Simulation summary

In2YKCl6 (No. 146), R3-ordered, unlike-pair fraction 70% / DFT-r2SCAN / heat of formation -1.88 eV atom⁻¹
ordered Zr0.5Ti0.5Se3 (No. 2) / BEEF-vdW (remark: doubtful: it includes the strain energy of another functional's geometry) / heat of formation -0.90 eV atom⁻¹
Fe3As (Pm-3m) / DFT-r2SCAN / heat of formation -0.06 eV atom⁻¹
Mo2Sn3Se10 (C2/m) / PET-MAD-S 1.6 (machine-learned potential) (remark: doubtful: it includes the strain energy of another functional's geometry) / heat of formation -0.37 eV atom⁻¹
CrZr8 (No. 139) / DFT-HSE06 / heat of formation 0.31 eV atom⁻¹
Na2PdNiH6 (P-3m1) / DFT-r2SCAN / heat of formation -0.21 eV atom⁻¹
Co15Mn (No. 221) / DFT-r2SCAN / heat of formation -0.06 eV atom⁻¹
HfTiN (P4/nmm) / DFT (LDA) / heat of formation -1.53 eV atom⁻¹
Sn2AgNi2 (No. 156) / PET-OMat-S (machine-learned potential) / heat of formation -0.15 eV atom⁻¹
C2H8NO2P (No. 14) / rVV10 / heat of formation -0.65 eV atom⁻¹
FeW3 (Fm-3m) / PET-OMat-S (machine-learned potential) / heat of formation 0.22 eV atom⁻¹
TaTe2 (No. 194) / SevenNet-l3i5 (machine-learned potential) (remark: doubtful: it includes the strain energy of another functional's geometry) / heat of formation -0.35 eV atom⁻¹